Task: estimate the hybrid DFT (HSE06) result for a Be–vacancy defect pair (Be(Al)–V(N)) in wurtzite aluminium nitride (charge +1, spin 1/2, about Cs symmetry, nucleus: N with 4 Al at 1.85 to 1.91 Å, 1.85 Å from the atom with the most spin, mean of 2 alike).
Answer: net p spin on the atom (in its PAW sphere) 0.018 electrons

Q: What does hybrid DFT (HSE06) give for a Be–Fe defect pair (Be(Ga)–Fe(Ga)) in alpha-gallium mononitride (charge 0, spin 3, about C1 symmetry, nucleus: Be with 3 N at 1.71 to 1.72 Å, part of the defect, 3.16 Å from the atom with the most spin) (remark: a state with opposed spins is lower; not HSE06's ground state)?
A: The net p spin on the atom (in its PAW sphere) is 0.004 electrons.

Q: What does hybrid DFT (HSE06) give for a F–Mg defect pair (F(O)–Mg(Ga)) in β-gallia (charge +1, spin 1/2, on the O site with 3 Ga at a mean 1.91 Å and the Ga site with 6 O at a mean 2.00 Å, about C1 symmetry, nucleus: O with 3 Ga at 1.85 to 1.93 Å, 2.77 Å from the atom with the most spin)?
A: The net p spin on the atom (in its PAW sphere) is 0.026 electrons.

Q: What does hybrid DFT (HSE06) give for an O–Si defect pair (O(N)–Si(B)) in hexagonal boron nitride (at the measured lattice, charge +1, spin 1/2, about Cs symmetry, nucleus: N with 2 B at 1.43 to 1.44 Å and 1 Si at 1.68 Å, 1.68 Å from the atom with the most spin, mean of 2 alike)?
A: The net p spin on the atom (in its PAW sphere) is 0.044 electrons.

Task: estimate the hybrid DFT (HSE06) result for N on O's site next to Zn on Al's site in alpha-Al2O3 [R-3c] (charge 0, spin 1, about C1 symmetry, nucleus: O with 4 Al at 1.86 to 1.99 Å, 2.61 Å from the atom with the most spin).
Answer: net p spin on the atom (in its PAW sphere) 0.040 electrons

Q: What does hybrid DFT (HSE06) give for an As–H defect pair (As(Ge)–Hᵢ) in rutile germanium oxide (charge +1, spin 1/2, about C1 symmetry, nucleus: O with 2 Ge at 1.88 to 1.89 Å and 1 As at 1.92 Å, 1.92 Å from the atom with the most spin) (remark: this charge is never the stable one)?
A: The net p spin on the atom (in its PAW sphere) is 0.068 electrons.

Task: estimate the hybrid DFT (HSE06) result for a Si–Ta defect pair (Si(Hf)–Ta(Hf)) in monoclinic hafnium dioxide [P2₁/c] (charge 0, spin 1/2, about C1 symmetry, nucleus: O with 1 Si at 1.67 Å and 2 Hf at 2.13 to 2.18 Å, 1.67 Å from the atom with the most spin).
Answer: net p spin on the atom (in its PAW sphere) 0.038 electrons

Task: estimate the hybrid DFT (HSE06) result for a Mn substitutional on Zr in monoclinic zirconium oxide (charge +1, spin 2, about C1 symmetry, nucleus: O with 1 Mn at 2.05 Å and 2 Zr at 2.36 to 2.37 Å, 2.05 Å from the atom with the most spin).
Answer: net p spin on the atom (in its PAW sphere) 0.678 electrons

Q: What does hybrid DFT (HSE06) give for an Ag substitutional on Si in beta-trisilicon tetranitride (charge -2, spin 1/2, about Cs symmetry, nucleus: N with 3 Si at 1.72 to 1.75 Å, 4.58 Å from the atom with the most spin)?
A: The net p spin on the atom (in its PAW sphere) is 0.019 electrons.

Q: What does hybrid DFT (HSE06) give for a N–Y defect pair (N(O)–Y(Hf)) in ordered Hf₀.₅Zr₀.₅O₂ [Pc] (polar orthorhombic phase, Hf and Zr in alternate (001) planes, charge +3, spin 1/2, on the O site with 2 Hf and 1 Zr at a mean 2.11 Å, about C1 symmetry, nucleus: N with 2 O at 1.33 to 1.35 Å, 2 Zr at 2.26 to 2.74 Å and 1 Y at 2.34 Å, part of the defect and with the most spin)?
A: The net p spin on the atom (in its PAW sphere) is 0.396 electrons.

Task: estimate the hybrid DFT (HSE06) result for Na on Mg's site next to a vacancy of Mg in MgO [Fm-3m] (charge 0, spin 3/2, about Cs symmetry, nucleus: O with 5 Mg at 2.04 to 2.08 Å, 3.05 Å from the atom with the most spin, mean of 2 alike).
Answer: net p spin on the atom (in its PAW sphere) 0.100 electrons

Task: estimate the hybrid DFT (HSE06) result for a Hf–H defect pair (Hf(Y)–Hᵢ) in cubic yttrium(III) oxide [Ia-3] (charge +1, spin 1/2, on the Y site with 6 O at a mean 2.28 Å, about C1 symmetry, nucleus: O with 4 Y at 2.27 to 2.33 Å and 1 H at 2.38 Å, 2.38 Å from the atom with the most spin) (remark: this charge is never the stable one).
Answer: net p spin on the atom (in its PAW sphere) 0.080 electrons

Q: What does hybrid DFT (HSE06) give for a Bi substitutional on La in hexagonal lanthanum(III) oxide (charge +1, spin 1/2, about C3v symmetry, nucleus: O with 5 La at 2.53 to 2.77 Å, 3.15 Å from the atom with the most spin, mean of 3 alike) (remark: this charge is never the stable one)?
A: The net p spin on the atom (in its PAW sphere) is 0.050 electrons.

Q: What does hybrid DFT (HSE06) give for a Re substitutional on Ti in antiferrodistortive strontium titanium oxide (charge +2, spin 1/2, about C1 symmetry, nucleus: O with 1 Re at 1.91 Å, 1 Ti at 2.09 Å and 2 Sr at 2.73 Å, 1.91 Å from the atom with the most spin, mean of 2 alike) (remark: some of the distortion may be the host's own)?
A: The net p spin on the atom (in its PAW sphere) is 0.054 electrons.

Q: What does hybrid DFT (HSE06) give for Ir on Zn's site in wurtzite ZnO [P63mc] (charge 0, spin 3/2, about C3v symmetry, nucleus: O with 3 Zn at 1.96 to 1.97 Å and 1 Ir at 2.13 Å, 2.13 Å from the atom with the most spin)?
A: The net p spin on the atom (in its PAW sphere) is 0.087 electrons.

Task: estimate the hybrid DFT (HSE06) result for a La–vacancy defect pair (La(Hf)–V(O)) in hafnon (hafnium(IV) silicate) (charge -2, spin 1/2, about Cs symmetry, nucleus: O with 1 Si at 1.70 Å and 2 Hf at 2.09 to 2.28 Å, 2.28 Å from the atom with the most spin).
Answer: net p spin on the atom (in its PAW sphere) -0.004 electrons